FeSi2 (P4/mmm), Zr substituting for Fe, 1 in 8; BEEF-vdW; density of states within about 0.4 eV of the Fermi energy 0.491 states/eV per atom; near-E_F spin polarization 10.99 %; net spin magnetic moment per cell 3.998 μB; maximum local spin moment 0.693 μB
AuCu5 (P-62m), (10-10) surface, 3.9 Å film; hybrid DFT (HSE06) (remark: doubtful: it includes the strain energy of another functional's geometry); surface energy 1.34 J m-2
La4PdNi (P4/mcc), neutral La vacancy, 24-atom cell, from the pure elements; DFT-PBEsol; formation enthalpy 1.45 eV
IrNi₂RuCu₂ (C2/m, monoclinic); MACE-MPA-0 (machine-learned potential); incompressibility 210 GPa
Cu6ZnGa (P-6m2), Si substituting for Ga, 1 in 6; BEEF-vdW; density of states within about 0.4 eV of the Fermi energy 0.289 states/eV per atom
Fe₅Co₇Pt₂ (C2/m, monoclinic), neutral Co-on-Fe antisite (next to 8 Co), relative to the pure elements, supercell of 28 atoms; PET-OMat-S (machine-learned potential); formation enthalpy 0.39 eV
Sr₃SbO₆ (R3̄, rhombohedral), Ta-on-Sr substitution (site 1 of 2), 1 out of 12; hybrid DFT (HSE06); substitutional energy -10.26 eV
Hf₇TiC₈ (P4/mmm, tetragonal); rev-vdW-DF2; density of states within about 0.4 eV of the Fermi energy 0.141 states/eV per atom